Computed values

Calculations on a shorted capacitor of polar (Pca21) Hf0.5Zr0.5O2 (111) between Ru(0001) electrodes (6 cation planes thick, ordered alloy, hcp Ru strained to fit the film, abrupt single-domain model, polarization counted from cubic fluorite, with Mo in place of the metal of the electrode's first plane at its top interface, polarized toward the top interface) with PBEsol on r2SCAN+rVV10 geometries (remark: not checked against measurements) yield an out-of-plane electric field E_z inside the film (negative if antiparallel to P) of -2.8 MV/cm.
Calculations on Mn replacing Ga (Mn_Ga) in gallium(III) phosphide (total spin moment of 4 μB in the 0 charge state and 5 μB in the -1 charge state) with HSE yield an ε(-/0) − E_v of 0.26 eV and an E_c − ε(-/0) of 1.99 eV. When GaP (F-43m) is measured, the defect level above the valence band is 0.4 eV (for Mn, deep acceptor) and the defect level above the valence band is 400 meV (for Mn, acceptor, Mn3+ (d4)).
With LDA, we obtain for Ca-Sn co-doped wurtzite AlN with 25% Ca and 25% Sn on the cation sites (single-domain, fully relaxed Al24Ca12Sn12N48 supercell, one special quasi-random structure) (remark: not checked against measurements; the gap is narrow, which makes responses unsure) a piezoelectric coefficient e33 of 1.73 C/m², a piezoelectric coefficient e31 of -0.66 C/m², a piezoelectric coefficient e15 of -0.42 C/m² and an e31,f piezoelectric coefficient of a substrate-clamped film of -1.50 C/m².
Calculations on an O atom (bonded to 3 In; 3.15 Å from the defect) at an O vacancy holding two H (charge 0; as two H on metals; the missing O was bonded to 4 In; nearest metals In at 2.2 Å, In at 2.2 Å, In at 2.3 Å, In at 2.4 Å and Ga at 3.7 Å) in a-InGaO (In:Ga = 2:1) with HSE06 on r2SCAN geometries (remark: such values missed their lab check; a learned potential made the glass) yield a ¹⁷O NMR quadrupolar coupling parameter C_Q of 5.95 MHz.
With HSE06-D3(BJ)//r2SCAN+rVV10, we obtain for the reaction O-VOCl2* + H2O + H2O → O-VOCl(OH)* + HCl + H2O (co-reactant's ligand exchange; following O-H* + VOCl3 → O-VOCl2* + HCl; the grafted V is bonded to one O of the surface) on OH-terminated α-cristobalite SiO2(101), 4.9 single SiOH/nm² (slab model with a 1.63 nm² lateral cell) (remark: r2SCAN+rVV10 missed its lab check on barriers) an activation energy from the adsorbed state of 0.71 eV, an apparent barrier referenced to separated reactants of -0.47 eV, an E_b,rev referenced to the adsorbed products of 0.14 eV and an overall kinetic barrier for reaction and desorption (largest cumulative climb between any state and a later one) of 1.29 eV.
Calculations on Ga on Hf's site next to a vacancy of O in HfZrO4 (Pc) (on the O site with 2 Hf + 1 Zr neighbours at a mean 2.11 Å, net spin 0 μB at charge -1 and 1 μB at charge -2) with HISS (remark: such barriers missed their lab check, and real ones can be far lower) yield a classical electron trapping barrier from configuration-coordinate potential energy curves, defect charge -1 before capture of 0.04 eV and a Marcus electron-capture barrier, q = -1 of 0.02 eV.
With r2SCAN ΔSCF on HSE06+D3(BJ) geometries, we obtain for a Hf atom (bonded to 7 O at 2.03 to 2.26 Å; 2.7 Å from the defect's centre; 4.8 Å into the amorphous HfO2 from the interface) at interstitial H (charge +1; 5.8 Å into the amorphous HfO2 from the interface) in a stack of amorphous HfO2 film on a monolayer of WS2 (remark: atoms' shifts narrowly missed their lab check; one small model of the interface; the frozen core made Hf's shifts 21% too large in test molecules) an E_B − ⟨E_B⟩ for Hf 4f (average taken inside the amorphous HfO2 without the defect) of 0.31 eV.
Calculations on a lone Co adatom on the In-alloyed Al(111) surface, with In in 25% of top-layer sites with transition-state theory on r2SCAN+rVV10 (remark: not checked against measurements; the adatom is metastable, as it's lower once it enters or rearranges the surface; functionals disagree on its spin; the added element's arrangement is assumed) yield a hopping rate per path in the easiest direction at 25 °C of 6.2 s⁻¹, a hopping rate per path in the easiest direction at 100 °C of 1400 s⁻¹, a hopping rate per path in the easiest direction at 250 °C of 710000 s⁻¹ and a hopping rate per path in the easiest direction at 400 °C of 2.2e+07 s⁻¹.
Calculations on the recoil ejection of SiH2F from the surface of Si(110), with one H on each top Si atom, then modified (added HF: 3.2 per nm²) (kick along the outward normal to the group SiH2F as a whole, which has 1 Si-Si bond to the surface and whose Si lies 0.95 Å below the highest atom, 1.25 nm² cell at 0 K) with PBEsol on r2SCAN geometries (remark: the same calculation in r2SCAN missed its lab check on differences between elements' cohesive energies) yield a single-point removal energy of neutral SiH2F with no geometry optimization of 3.14 eV.
Calculations on a C atom (in C2H3O2; bonded to 2 O and C) of reacted acetic acid (split into C2H3O2 (on Sn) and H (on O)) on bare r-SnO2(110) (rutile phase) (adsorbed at an areal density of 0.78/nm²) with r2SCAN ΔSCF on r2SCAN+rVV10 geometries (remark: not checked against measurements; other products may be lower; less sure, as electrons probably drifted into a level that the hole pulls down) yield a C 1s core-level shift (CLS) from the line of C with bonds to 2 O and to C in gas-phase AcOH of 0.02 eV and a ΔBE_final-state(C 1s) vs. C bonded to 2 O and C in AcOH(g) of -1.97 eV.
With CCSD(T)//ωB97X-D3(BJ), we obtain for the gas-phase dissociative electron attachment e⁻ + BMe(NMe2)2 → BMe(NMe2) + NMe2⁻ (remark: not checked against measurements) a 0 K thermochemical threshold energy of 4.17 eV.
Calculations on scandium mononitride (Fm-3m) (under [100] uniaxial tensile stress) with r²SCAN (remark: past the first instability in r2SCAN) yield a d(Sc–N) of the most stretched bond at tensile strain ε = 5% of 2.361 angstrom, a d(Sc–N) of the most stretched bond at tensile strain ε = 7.5% of 2.417 angstrom, a d(Sc–N) of the most stretched bond at tensile strain ε = 10% of 2.473 angstrom, a d(Sc–N) of the most stretched bond at tensile strain ε = 12.5% of 2.530 angstrom, a d(Sc–N) of the most stretched bond at tensile strain ε = 15% of 2.586 angstrom and a d(Sc–N) of the most stretched bond at tensile strain ε = 17.5% of 2.642 angstrom.
Calculations on Sn replacing Hf neighboring Y replacing Hf (Sn_Hf–Y_Hf) in monoclinic hafnium dioxide (P21/c) (energetically preferred configuration in each charge state) with HSE (remark: not checked against measurements) yield a defect relaxation volume in charge state -1 at E_F = E_VBM of 7.9 Å³, a ΔV_rel (q = -1, E_F = E_C) of 7.9 Å³, a sensitivity of the defect formation energy to biaxial tensile strain in the (001) plane, charge state -1, electron chemical potential at the VBM of -118 meV/% and a dE^f/dε under [100] uniaxial tension, charge state -1, E_F = E_V of -83 meV/%.
Calculations on ZnSe (space group F-43m) doped with 6.9×10²⁰ cm⁻³ Na occupying 3.12% of the Zn sublattice (neutral dopants in a periodic supercell, undoped r2SCAN lattice parameters, without SOC) with TASK on r2SCAN geometries (remark: the same calculation in HSE06 missed its lab check) yield an optical band gap widening of the undoped host with the same number of holes in the rigid-band model of 0.273 eV, a rigid-band optical mass of the undoped host at the same hole density of 0.694 mₑ and an unscreened plasma frequency ħω_p (rigid-band model of the undoped host, same hole density) of 1.17 eV.
Calculations on Mg at a substitutional site neighboring S at a substitutional site (Mg_C–S_C) in carbon (Fd-3m) (charge -2, atom: Mg with 9 C at 1.81 to 2.33 Å and 1 S at 2.18 Å, part of the defect) with HSE06 ΔSCF on r2SCAN geometries (remark: such values missed their lab check, which had only other elements; one k-point can split like atoms by about 0.3 eV; the frozen core may make Mg's shifts 10 to 20% too large) yield a ΔE_B(Mg 2p) relative to Mg_C (q = -2) of 1.36 eV.
Calculations on a Si vacancy near the SiO2/4H-SiC(1-100) interface (3.8 Å into the 4H-SiC from interface 2, at a site bonded to 4 C, Fermi level at the VBM of 4H-SiC, against Si) with HISS (remark: one site in one model; not checked against measurements) yield a ΔE_f, charge state -1 of 10.07 eV, a ΔE_f, charge state -2 of 12.94 eV, a ΔE_f, charge state -3 of 16.22 eV and a ΔE_f, charge state -4 of 20.04 eV.